Simulation summary

VNi (space group P4/nmm) by rMS-RPBEl -> density of states within about 0.4 eV of the Fermi energy 0.888 states/eV per atom
MnCo2Se6 (space group C2/m), sheet, 1 layer by HSE06 -> density of states within about 0.2 eV of the Fermi energy 0.277 states/eV per atom, degree of spin polarisation around EF 8.27 %, maximum local spin moment 3.548 μ_B
tetragonal VPd12Ag3 (space group P4/mmm) by r²SCAN+D3(BJ)-ATM -> density of states within about 0.4 eV of the Fermi energy 0.914 states/eV per atom
TiTa2Mo (space group Immm) by EAM (force field) -> mean atomic volume 17 Å^3/atom
rhombohedral Li7TaO6 (space group R3), cobalt substitutional on lithium (site 1 of 3), 1 out of 14 by r²SCAN+rVV10 -> total spin moment per cell 2 μ_B, maximum local spin moment 1.927 μ_B
hexagonal TiCu2 (space group P63/mmc), (10-10) slab, 4.2 Å thick layer by HSE12 -> density of states within about 0.2 eV of the Fermi energy 0.353 states/eV per atom, degree of spin polarisation around EF -12.34 %, maximum local spin moment 1.093 μ_B
orthorhombic Pb2SeTe (space group Pmm2), sulfur substitutional on selenium, 1 out of 8 by PBEsol -> substitution energy 0.1 eV
cubic V2W (space group Fd-3m), chromium substitutional on vanadium, 1 out of 16 by r²SCAN+rVV10 -> density of states within about 0.4 eV of the Fermi energy 0.684 states/eV per atom
trigonal TaWMo2P4 (space group P3m1), (11-20) slab, 8.1 Å thick layer by HSE06 -> density of states within about 0.2 eV of the Fermi energy 0.456 states/eV per atom
CsCaI3 (space group Cmcm), Se substituting for I (5-fold site), 1 in 18 by HSE06 -> calculated widest gap in the density of states around EF 2.744 eV, calculated highest occupied to lowest unoccupied eigenvalue gap 1.793 eV, total spin moment per cell 1 μ_B, maximum local spin moment 0.729 μ_B
D022 NbAl3, neutral niobium-on-aluminum antisite defect (site 2 of 2), 36 atoms per supercell by HSE06 -> density of states within about 0.4 eV of the Fermi energy 0.207 states/eV per atom
monoclinic In2Te3 (space group Cm), antimony substitutional on tellurium (3-fold site), 1 out of 21 by HSE06 -> calculated highest occupied to lowest unoccupied eigenvalue gap 0.000 eV